DFT results

At the PBEsol level, Si2CGe (P3m1) shows a unit-cell edge length a of 3.439 Å, a cell length c of 11.77 Å, a theoretical density of 3.880 g/cm³, a mean nearest-neighbour distance of 2.057 Å and a shortest interatomic distance of 1.898 Å.

According to r²SCAN+D3(BJ), Si substituting for Al in AgAl (P-6m2) (under -0.8% of biaxial strain in the (0001) plane, 12.5% Si) has a density of states N(E) averaged over approximately EF ± 0.4 eV of 0.255 states/eV per atom.

According to LDA, sodium at the silver position in AuAgF4 (I4/mcm) (1/4 substitution) has a unit-cell edge length a of 5.514 Å, a cell length c of 10.51 Å, a mean distance between the dopant and its 8 nearest neighbours of 2.377 Å and a relative change in mean atomic volume of -1.087 %.

According to PBEsol, WAg3 (Fm-3m) has a highest Gamma-point phonon wavenumber of the calculated cell of 173.4 1/cm.

At the LDA level, N substituting for S (site 4 of 5) in W4S5Se3 (P3m1) (1 in 15) (remark: doubtful: it includes the strain energy of another functional's geometry) shows an energy of substitution of 1.20 eV.

At the optB88-vdW level, GaAuTe2 (P3m1) (remark: doubtful) shows a mean carrier speed at the Fermi energy of 3.511 10⁵ m/s.

At the HSE06@PBE level, the (11-20) surface of CdMgSSe (R3m) (6.2 Å film) shows a theoretical minimum vertical band gap of 3.051 eV.

At the rSCAN level, the HgCdTe2 (11-20) surface (P3m1) (9.2 Å thick film) shows an ionization potential (IP) of 5.50 eV.

At the PET-OMat-S (machine-learned potential) level, L12 TiNi3 (Pm-3m) shows a speed of sound (shear waves, polycrystal) of 3.405 km s⁻¹ and a θD from elastic constants of 499.0 K.

At the PBEsol level, titanium at the tantalum position in WTaN2 (Pmm2) (1/8 substitution) shows an energy of substitution of -1.93 eV.

At the r²SCAN+rVV10 level, the Zr2HfCN2 (001) surface (Immm) (19.6 Å thick film) (remark: doubtful: it includes the strain energy of another functional's geometry) shows a surface formation energy of 2.74 J/m^2.

According to r²SCAN+rVV10, a (100)-cut slab of SnSrP (film thickness ~9 Å, plane indexed on the ordered lattice, Ga replacing the outermost Sn atoms) has a work function φ of 3.14 eV.

At the PBE0@PBE level, S substituting for Br in InOBr (Pmmn) (25% S) (remark: doubtful) shows a theoretical largest energy gap near the Fermi level of 2.168 eV.

At the PBE level, TiHfSi2O8 (Immm) shows a theoretical Eg of 1.41 eV.

At the PBE+D3(BJ) level, Bi2Sb2Se3STe2 (Pm) shows a unit-cell edge length a of 7.173 Å, a cell parameter along the b axis of 4.140 Å, a cell length c of 9.851 Å, a theoretical density of 6.934 g/cm³, a mean nearest-neighbour distance of 2.846 Å and a ∠(a, c) of the conventional cell of 103.9 degrees.

According to r2SCAN, Zn3As2P4 (P-43m) has a density of states N(E) averaged over approximately EF ± 0.4 eV of 0.224 states/eV per atom.

According to HSE06, the Mg4SiGe (11-20) surface (R-3m) (6.7 Å thick film) (remark: doubtful: the step to a band edge, which was taken from another method's bands, may not hold here) has a work function φ of 4.20 eV.

At the PBE level, the (10-10) surface of ZrTiN2 (R-3m) (5.4 Å film) shows a density of states N(E) averaged over approximately EF ± 0.2 eV of 0.555 states/eV per atom.

According to PET-OMat-S (machine-learned potential), chlorine at the selenium position (6-fold site) in Bi2Se (P-3m1) (1/12 substitution) has an energy of substitution of -1.14 eV.

At the PBE level, sulfur at the phosphorus position in Pb2PF (R-3m) (S doping level: 25%) (remark: doubtful) shows a density of states N(E) averaged over approximately EF ± 0.4 eV of 0.199 states/eV per atom.

At the PBEsol level, the Ag2Se (010) surface (Cmcm) (11.6 Å thick film) shows a surface formation energy of 0.22 J/m^2.

According to PET-OMAD-S (machine-learned potential), the Mo2W5 (100) surface (Fmmm) (4.8 Å thick film) has a surface formation energy of 4.07 J/m^2.

According to PBE+D3(BJ), a freestanding sheet of 1T-HfS2 (1L) has a cleaving energy of 0.39 J/m^2.

According to r2SCAN, the neutral oxygen vacancy (site 3 of 4) in phoenicochroite (Pb2CrO5) (pure-element reservoirs, 32-atom supercell) has a formation enthalpy of 3.05 eV.